Computed values

When Cr4VTe8 (P-3m1) is calculated with HSE06, the density of states N(E) averaged over approximately E_F ± 0.4 eV is 0.263 states/eV per atom, the spin polarization near the Fermi level is 45.44 % and the highest spin moment of any atom is 3.587 μB. We ran r2SCAN on a neutral vacant aluminum site (Va_Al) (site 4 of 5) in trigonal Al₅As₄GaP₂ (P3m1) (48-atom cell, μ_i = μ_i(pure element)) and found that its E_f is 4.94 eV.